DFT results

amorphous InGaZnO4 (cooled at 270 K/ps), O atom (bonded to 3 In and 1 Ga at 1.90 to 2.56 Å), defect-free, quenched sample 2 / r2SCAN with semicore states (remark: such values missed their lab check; a learned potential made the glass) / oxygen-17 quadrupolar coupling C_Q: 3.60 MHz